| formula | system | functional | remark | quadrupole coupling C_Q of ¹⁷O [MHz] | field-gradient asymmetry η |
|---|---|---|---|---|---|
| amorphous InGaZnO4 (cooled at 3 K/ps) | O atom (bonded to 1 In, 1 Ga and 1 Zn; 2.93 Å from the defect) at an O vacancy holding one H (charge +1; as H on metal; the missing O was bonded to 1 In, 1 Ga and 2 Zn; nearest metals Zn at 1.8 Å, In at 2.2 Å, Zn at 2.3 Å, Zn at 3.0 Å and Ga at 3.1 Å) | r²SCAN | such values missed their lab check; a learned potential made the glass | 5.55 | 0.40 |